First-principles data

Task: estimate the DFT (r2SCAN) result for Fe₃Al₂Si₄ [Cmcm, No. 63].
Answer: K_0 191 GPa

Q: What does DFT (r2SCAN) give for Mg₁₂C₁₅H₁₆I₈Br₁₆ [P1, No. 1]?
A: The ρ is 3.44 g/cc, the ΔE vs. competing phases is 34 meV per atom and the atomization energy per atom is 3.91 eV atom⁻¹.

Q: What does DFT (r2SCAN) give for KNiCu₅AlAs₂ [R3m, No. 160]?
A: The ρ is 6.17 g/cc, the ΔE vs. competing phases is 13 meV per atom, the atomization energy per atom is 3.71 eV atom⁻¹ and the DOS at E_F is 0.25 per eV per atom.

Q: What does the study of doping limits (r2SCAN+rVV10, against HSE06's band edges) give for Li2GeSe2S [Cmc21]?
A: The n-type doping limit below the CBM is 0.67 eV.

Task: estimate the DFT (r2SCAN) result for TiNbCoNiSi₂ [Pmc2₁, No. 26].
Answer: volume per atom 13 Å^3/atom

Task: estimate the r2SCAN+rVV10 result for the (11-22) MoTe₅O₁₈ surface [P-3, No. 147] (remark: about 0.8 eV more on a face of like energy).
Answer: electron affinity at the semilocal level 6.58 eV and ionisation energy I at the semilocal level 8.77 eV

Task: estimate the DFT (r2SCAN) result for K₃SrCaY₃Mn₄O₁₆ [P2₁/m, No. 11].
Answer: volume per atom 12 Å^3/atom

Q: What does DFT (r2SCAN) give for CrB₂ [P6₃/mmc, No. 194]?
A: The enthalpy of formation is -0.3 eV atom⁻¹.
Experimentally, CrB2 (hexagonal, P6/mmm) has a formation enthalpy of -30 kcal/mol.